Simulation summary

At the r²SCAN level, Ti2Ta5V2Ge3C6 in P-6m2 shows a strain ε of the best symmetry-retaining coincidence lattice with 4H-SiC(0001) of 1.3 %, a smallest commensurate supercell area on 4H-SiC(0001) with strain ≤ 2% of 8 Å², an epitaxial strain on 4H-SiC(0001) at the optimal symmetry-conserving simple lattice match of 1.3 % and an in-plane strain for the closest simple match to a 4H-SiC(0001) substrate of 1.3 %.